Calculated properties

Si(GeH3)(SiH3)2-H + H2O (aqueous Si-H cleavage, SiGe cluster model), associative pathway in pure water, 3 extra explicit H2O | PBE0-D3(BJ)/SMD//B3LYP-D4 (remark: this method missed its lab check; the change with temperature is unreliable) | log10 of the Eyring rate constant per bond (s⁻¹) in pure water at 80 °C: -7.4 | log10 of the Eyring rate constant per bond (s⁻¹) in pure water at 160 °C: -5.2
aqueous silicon–silicon bond oxidation in the Si(SiH3)2F–SiH3 cluster model of Si with peracetic acid as the oxidizer, explicit solvation by 3 extra waters, 1 molar etchant, oxidation in more than one elementary step | LC-ωPBE-D3(BJ)/SMD//B3LYP-D4 (remark: this method missed its lab check; the change with temperature is unreliable) | log10 of the Eyring rate constant per bond (s⁻¹) at 80 °C and 1 M etchant: -3.2